Computed values

* MnFeB (space group P63mc), (11-21) surface, no spin: GGA-PBEsol surface energy 3.43 J/m²
* wurtzite BeO(11$\bar{2}$0): r²SCAN surface energy 1.62 J/m²
* CoF$_{2}$(001) (space group Pbcn, orthorhombic): r2SCAN+rVV10 surface energy 0.82 J/m²
* SbBr$_{2}$Cl$_{9}$(1$\bar{1}$1) (space group P$\bar{1}$, triclinic): r2SCAN+rVV10 (remark: perhaps lowered by a distortion) surface energy 0.16 J/m²
* GaSe(100) (space group I$\bar{4}$, tetragonal): r2SCAN+rVV10 surface energy 0.49 J/m²
* Ni9Ge (space group P4/mmm), (001) surface: r²SCAN surface energy 2.11 J/m²
* MoP$_{2}$S$_{2}$(10$\bar{1}$3) (space group P6$_{3}$/mmc, hexagonal): r2SCAN+rVV10 (remark: may be polar) surface energy 1.31 J/m²
* HgF2 (space group Cmce), (131) surface: r²SCAN surface energy 0.33 J/m²
* Be4Ga2Ge3SiN10 (space group P21), (10-1) surface: r²SCAN surface energy 2.02 J/m²
* V$_{3}$BO(001) (space group Cmcm, orthorhombic): r²SCAN surface energy 2.76 J/m²
* Hf$_{8}$C$_{2}$N$_{3}$(11$\bar{1}$) (space group C2/m, monoclinic): r²SCAN surface energy 2.35 J/m²
* Sc$_{2}$NiCu(103) (space group P4/mmm, tetragonal), without spin polarization: r²SCAN surface energy 1.50 J/m²
* Ca$_{9}$Nb$_{7}$O$_{24}$(010) (space group P$\bar{1}$, triclinic): r²SCAN surface energy 1.23 J/m²
* KLi$_{2}$AlSi$_{4}$O$_{10}$F$_{2}$(001) (space group C2, monoclinic): r2SCAN+rVV10 surface energy 0.36 J/m²
* Ni4PdPt (space group P4/mmm), (112) surface: r²SCAN surface energy 1.90 J/m²
* Ti$_{4}$MoNi$_{3}$(100) (space group P4/mmm, tetragonal), without spin polarization: r²SCAN surface energy 2.35 J/m²
* Mn$_{2}$CoAl(100) (space group F$\bar{4}$3m, cubic): r²SCAN surface energy 2.22 J/m²
* Li$_{2}$TaO$_{3}$(OH) (space group I$\bar{4}$, tetragonal), (101) slab: r²SCAN surface energy 0.54 J/m²
* Ir$_{2}$FeAl(331) (space group Fm$\bar{3}$m, cubic): r²SCAN surface energy 2.49 J/m²
* Pb2Ta2O7 (space group Cmc21), (041) surface: r²SCAN surface energy 0.67 J/m²
* ZrPd$_{2}$Pt(010) (space group Cmcm, orthorhombic): r²SCAN surface energy 1.76 J/m²
* Y$_{2}$HgS$_{4}$(103) (space group I$\bar{4}$m2, tetragonal): r2SCAN+rVV10 (remark: may be polar) surface energy 1.02 J/m²
* MoMn(331) (space group Fd$\bar{3}$m, cubic): GGA-PBEsol surface energy 3.17 J/m²
* Cr$_{6}$Co$_{3}$NiSi$_{2}$C$_{2}$(10$\bar{1}$1) (space group R$\bar{3}$m, rhombohedral): r²SCAN surface energy 2.38 J/m²